compound	space group	theory	wavenumber of the most intense infrared band [cm⁻¹]	intensity of the strongest IR band [km/mol]	total infrared intensity [km/mol]	highest infrared-active longitudinal optical mode frequency [cm⁻¹]
cesium hexachloroplutonate(IV)	#164	r²SCAN+rVV10 and HSE06	261	562	1048	294
Ca6Co(CN2)2N3	P21212	r²SCAN and PBEsol+U	2035	2777	13052	2093
CuY2Ge4O12	#2	r²SCAN and HSE06	757	1993	12464	908
tolovkite (IrSbS)	P213	r2SCAN meta-GGA	213	266	555	358
Ga2BaTe2S2	#66	r²SCAN+rVV10 and r²SCAN	274	824	1908	352
IrZnSr3O6	#15	PBEsol+U	573	933	6904	634
magnesium gallium selenide	#82	r²SCAN+rVV10 and r²SCAN	278	509	1606	313
CdAl4As4Se	R3m	r2SCAN meta-GGA	352	1890	3205	398
Ba4SrMn2O9	P321	r²SCAN+U and HSE06	509	2480	11844	622
CuSm3SiS7	#173	r2SCAN meta-GGA	259	1467	5131	570
CrLa2O2Se2	#2	r²SCAN and HSE06	339	1322	4596	542
V3TaSnO12	#161	r2SCAN meta-GGA	695	6523	28646	1054